DFT results

When LiZnH3 in R-3c, No. 167 is calculated with DFT (PBEsol) (remark: doubtful: two programs disagree under PBEsol), the static εr is 24.7. When Ga4Al3N4As3 in R3m is calculated with HISS, the calculated Eg is 0.00 eV. We ran TASK on YInSbAsO8 in I-4m2, No. 119 and found that its harmonic mean of the directional hole effective masses is 1.915 m₀. When In3Al2P2Sb3 in R3m (on the lattice of In3Ga2P2Sb3) is calculated with HSE06 hybrid DFT, the calculated minimum direct energy gap is 0.291 eV. We ran DFT (PBEsol) on BaAlAu2Ga in I-4m2, No. 119 and found that its V/N is 22.3 A^3/atom. When CsKIn2Cl6 in R3 is calculated with PBEsol+D3, the V/N is 29.6 A^3/atom. We ran MVS on Mo5Ge2Si3 in P4/mmm and found that its density of states N(E) averaged over approximately EF ± 0.2 eV is 0.954 states/eV per atom. When Pt3Sn2Pb in R32, No. 155 is calculated with r²SCAN+SOC, the density of states N(E) averaged over approximately EF ± 0.4 eV is 0.386 states/eV per atom and the mixing energy relative to PtSn and PtPb in the P63/mmc structure is 3.931 meV per atom. When YZrGe in P4/nmm, No. 129 is calculated with WC, the V/N is 22.4 A^3/atom. When NbVBr6 in I4/mmm is calculated with HISS, the highest spin moment of any atom is 2.730 μB. We ran r2SCAN meta-GGA on calcium hexafluoroplumbate (CaPbF6) in R-3, No. 148 and found that its lowest zone-centre optic mode frequency (negative when imaginary) is 91.05 cm⁻¹. We ran r2SCAN meta-GGA on Sc2ZrTiAu8 in I4/mmm, No. 139 (remark: without LO-TO splitting) and found that its highest optical phonon frequency at Γ is 242 cm⁻¹. We ran DFT (PBEsol) on Ca2BiSb2 in Immm, No. 71 and found that its lowest zone-centre optic mode frequency (negative when imaginary) is 46.76 cm⁻¹. We ran r2SCAN meta-GGA on Na3BiS4 in I-42m, No. 121 and found that its E_form is -0.78 eV/atom. We ran HSE06 hybrid DFT on Pt2SeS in Fmmm, No. 69 and found that its lowest zone-centre optic mode frequency (negative when imaginary) is 84.03 cm⁻¹. We ran HSE06 hybrid DFT on BaLi2Te2 in I4/mmm, No. 139 and found that its calculated Eg is 2.05 eV.